Computed values

PET-OMat-S (machine-learned potential) run on V2Cu3Ni3 in Pmmm, +3.6% uniaxial strain along [010] (remark: doubtful: it relaxed to a cell whose proportions differ from the given one's by over 8%) finished: volume = 12.1 Å³/atom
DFT (r2SCAN) run on AuGe4 in Ccce, -1.2% (010) biaxial strain finished: longest distance from Ge to its first shell of neighbours = 2.715 Å
TASK run on Ga2AlB2As5 in Imm2 finished: mean electron mass = 0.32 m_e
PET-OMat-S (machine-learned potential) run on Hg2MgSTe2 in I-4m2, -1% biaxial strain in the (110) plane finished: energy relative to the unstrained cell = 0.688 meV/atom, mean in-plane stress, positive in tension = -0.341 GPa
PET-OMat-S (machine-learned potential) run on PtCuAl6 in P-6m2 finished: volume = 16.2 Å³/atom
PBEsol+DMFT run on CsCrTe2 in R3m finished: largest lasting moment of a d shell in the paramagnet = 3.396 μB, largest instantaneous moment of a d shell = 3.591 μB
PET-OMat-S (machine-learned potential) run on Sr2Pd3ZnGe4 in P-4m2 finished: volume = 20.5 Å³/atom
DFT (LDA) run on TaN in P63/mmc (remark: doubtful) finished: mean Fermi velocity = 3.988 10⁵ m/s